Calculated properties

Cp adsorbed on Ru(10-11) / rev-vdW-DF2 / net Bader charge on the adsorbate -0.54 e / work function change on adsorption (one adsorbate per 0.93 nm²) -0.83 eV / highest harmonic wavenumber of the adsorbate 3062 cm-1